Simulation summary

At the r2SCAN+rVV10 level, an MFM capacitor at 0 V (ferroelectric: tetragonal P4mm PbZr0.5Ti0.5O3 (001), both electrodes: Ag (001)) (17 cation planes thick, ending in (Zr,Ti)O2, ordered alloy, fcc Ag strained to fit the film, abrupt single-domain model, at the interface that the polarization points away from) (remark: not checked against measurements) shows a N_contacts/A for Ti(film)–Ag(electrode) of 12.6 per nm², a min. contact length (film Ti to electrode Ag) of 3.29 Å and an average Ti(film)–Ag(electrode) bond length of 3.29 Å.